1. Sc$_{6}$AsN$_{5}$ in P31m, +1% equibiaxial strain in (0001): HSE06 hybrid DFT (0001) out-of-plane strain -1.638 %
2. MgMnRu2 in R-3m, -1.5% biaxial strain in the (0001) plane: DFT (PBEsol) (0001) out-of-plane strain 1.068 %
3. MgTi$_{3}$Ru$_{4}$ in R$\bar{3}$m, -1% equibiaxial strain in (0001): r2SCAN meta-GGA (0001) out-of-plane strain 1.067 %
4. Sc$_{2}$SeTe$_{2}$ in R3m, +2.4% equibiaxial strain in (0001): r²SCAN+rVV10 (0001) out-of-plane strain -1.464 %